Computed values

When In4N3As (space group Pm) is calculated with GFN1-xTB (tight binding), the lowest optical-branch frequency at the BZ center (negative for an imaginary mode) is 18.18 cm⁻¹.
We ran LDA on Be5STe4 (space group R3m) (-1% biaxial strain in the (10-10) plane) and found that its calculated E_g (direct) is 1.796 eV.
We ran PBEsol on Ta8Hg intermetallic (space group I4/mmm) and found that its lowest optical-branch frequency at the BZ center (negative for an imaginary mode) is 74.61 cm⁻¹.
We ran evGW@r²SCAN on AlGaS2Se (space group Cm) (ε_[010] = +2.4%, uniaxial) and found that its calculated E_g (direct) is 3.869 eV.
When ordered AlSiAs0.5P0.5 (space group Cm) is calculated with rev-vdW-DF2, the hole conductivity effective mass (directional harmonic mean) is 0.269 m0.
We ran TASK on CdLuPO (space group R-3m) and found that its hole conductivity effective mass (directional harmonic mean) is 0.431 m0.
When YAs2P (space group Pm) is calculated with TASK, the density of states N(E) averaged over approximately E_F ± 0.2 eV is 0.022 states/eV per atom.
When PtTaSe3Te (space group Cm) ((100) biaxial strain, ε = -1.2%) is calculated with vdW-DF-cx (remark: doubtful: the average over energy may be far from the value at the Fermi level itself, and can even change the other way), the density of states N(E) averaged over approximately E_F ± 0.2 eV is 0.579 states/eV per atom.
When CaMgAu2In2 intermetallic (space group P-3m1) is calculated with HSE06, the enthalpy of formation is -0.52 eV atom⁻¹.
When ordered Mg0.5Zn0.5O (space group Pmn2_1) is calculated with TPSS, the enthalpy of formation is -2.05 eV atom⁻¹.
We ran PBEsol on ordered Hf0.5Zr0.5Zn (space group Fm-3m) (remark: doubtful) and found that its λ is 0.090 and its electron mean free path λ (300 K) is 18.59 nm.
Experiment gives CdO (Fm-3m) an optical gap of 2.1 eV (mostly optical gaps, may exceed electronic gap). When CdO (space group F-43m) is calculated with HSE06, the calculated energy gap is 1.00 eV.